Crystal; Case; Functional; Remark; Diameter of the widest opening once the most weakly held molecule is removed [Å]; Fraction of the surface covered by the molecules' van der Waals spheres; Diameter of the widest opening [Å]; Mean height of the molecules' top atoms above the surface [Å]
a-SiO₂ with an OH site density of 4.1 sites/nm²; full inhibitor layer of hexanethiol (bound by HexSH + OH* → C6H13S* + H2O), inhibitor coverage 3.4 nm⁻² (molecules), 1.45 nm² cell; r²SCAN+rVV10; "one patch of a glass that a learned potential made; the full layer is unfavourable at 200 °C and 100 Pa; the slab has a lower form; this layer may not form"; 3.3; 1; 0.2; 5.7